Al6WTi [P4/mmm], (1 1 3) surface by DFT (r2SCAN) → electron work function 4.26 eV
WTi2Si2 [P4/mbm], (2 1 1) surface by DFT (r2SCAN) → electron work function 4.36 eV
CdY2Ge2 [P4/mbm], (3 0 1) surface by DFT (r2SCAN) → electron work function 3.61 eV
Tl2Hf5N3 [R-3m], (01-12) surface by DFT (r2SCAN) → electron work function 3.46 eV
Lu7Ni2Te2 [Imm2], (010) surface, no spin by DFT (PBEsol) → electron work function 3.78 eV
TbPdGe [Pnma], (201) surface by DFT (r2SCAN) → electron work function 3.54 eV
Zr2Hf3Ge3 [P63/mcm], (11-22) surface by DFT (r2SCAN) → electron work function 3.78 eV
Mo4W4V3 [C2/m], (3 1 1) surface by DFT (r2SCAN) → electron work function 4.72 eV
hexagonal Pd2Ge [P-62m], (30-32) surface by DFT (PBEsol) → electron work function 4.73 eV
W5Si3-type Cr5Si3, (1 0 0) surface, non-spin-polarized by DFT (r2SCAN) → electron work function 4.26 eV
Ni6HfSi4 [R-3m], (11-20) surface by DFT (r2SCAN) → electron work function 4.55 eV
SnIr2Sb [P-6m2], (11-20) surface by r2SCAN+rVV10 → electron work function 4.80 eV
Hf2Si [I4/mcm], (1 1 1) surface by DFT (LDA) → electron work function 4.06 eV
Zr2ScN3 [Immm], (1 0 5) surface by r2SCAN+rVV10 → electron work function 2.12 eV
Th2CI3 [C2/m], (1 0 0) surface by r2SCAN+D4 → electron work function 3.77 eV
Al2Pd2La [P4/nmm], (1 0 1) surface by r2SCAN+rVV10 → electron work function 3.19 eV
Al2AuTm [Cmcm], (1 3 0) surface by DFT (r2SCAN) → electron work function 3.95 eV
NaCdGe [P21/c], (010) surface by DFT (r2SCAN) → electron work function 3.39 eV
γ′-GaNi3, (1 1 0) surface by DFT (r2SCAN) → electron work function 4.34 eV
Zr4ZnN3 [P63/mmc], (10-12) surface by DFT (r2SCAN) → electron work function 3.01 eV
ZnCo2Hf2 [P4/mbm], (1 0 0) surface by DFT (r2SCAN) → electron work function 4.13 eV
V5NbC3 [C2/m], (1 0 -1) surface by r2SCAN+rVV10 → electron work function 3.44 eV
ThCo3Si2 [P6/mmm], (11-21) surface by DFT (r2SCAN) → electron work function 4.01 eV
GaFe8 [R-3], (01-12) surface by DFT (r2SCAN) → electron work function 4.14 eV
Hf3GaN4 [Pm-3m], (1 1 0) surface by r2SCAN+rVV10 → electron work function 2.61 eV
Ga3CuHf3 [C2/m], (2 0 -1) surface by DFT (r2SCAN) → electron work function 3.56 eV
Ti2ScN2 [R-3m], (01-18) surface by DFT (r2SCAN) → electron work function 2.92 eV
NiAs-type ScTe [P63/mmc], (10-11) surface by r2SCAN+rVV10 → electron work function 2.66 eV
InY3Te2 [Immm], (0 1 0) surface by r2SCAN+rVV10 → electron work function 3.57 eV
Ni4CaO6 [Cmcm], (0 1 1) surface by DFT (r2SCAN) → electron work function 5.37 eV
Ni2Sc3 [P4/mbm], (2 1 0) surface, non-spin-polarized by DFT (r2SCAN) → electron work function 3.09 eV
CaMg4Au2 [P42/mnm], (310) surface by DFT (r2SCAN) → electron work function 3.51 eV